YWO4 (Cmmm) | hybrid DFT (HSE06) | net moment: 0.00 μB/atom
Y3Ni2RhAs3 (Cmcm) | DFT (r2SCAN) | density: 7.03 g/cm³ | energy above competing phases: 42 meV/atom | cohesive energy: 5.16 eV/atom | states at Fermi level: 0.36 per eV per atom
orthorhombic ordered Mg0.25Zn0.75O (Pmn2_1) | the study of doping limits (r²SCAN+rVV10, against HSE06's band edges) | p-type doping limit above the valence-band top: 0.07 eV | n-type doping limit below the conduction-band bottom: -1.43 eV
monoclinic Cu6CaO8 (C2/m) | r²SCAN+U+rVV10 | energy of formation: -1.03 eV/atom